First-principles data

MgZn2Cd2Te5 in P1 by PET-OMat-S (machine-learned potential) => formation energy -0.55 eV/atom
SnPb₃Te₄ in Pm-3m by LDA => shear modulus (Hill average) 30.45 GPa, Young's modulus (Hill average) 75.95 GPa, highest zone-centre vibration of the computed cell 91.22 cm⁻¹, energy of mixing from PbTe and SnTe in the Fm-3m structure 4.787 meV/atom, Poisson's ratio (Hill average) 0.247, longitudinal speed of sound in a polycrystal 3.332 km/s
HfPdAgIn in F-43m by HSE06 => density of states within about 0.2 eV of the Fermi level 0.298 states/eV per atom, mean Fermi velocity 6.631 10⁵ m/s, shear modulus (Hill average) 34.99 GPa, Young's modulus (Hill average) 96.63 GPa, elastic constant C11 148.3 GPa, elastic constant C12 128.8 GPa
Cs₂SrF₄ in I4/mmm, (001) plane strained biaxially by +1% by PBEsol (remark: without LO-TO splitting) => highest zone-center phonon 336 cm-1